First-principles data

HSE06 gives CsCuThTe3 in Cmcm a calculated minimum direct band gap of 1.87 eV, a calculated electronic band gap Eg with SOC included of 1.63 eV, a ρ_calc of 6.01 g cm⁻³ and an energy above the lowest-energy combination of other phases of -80 meV/atom.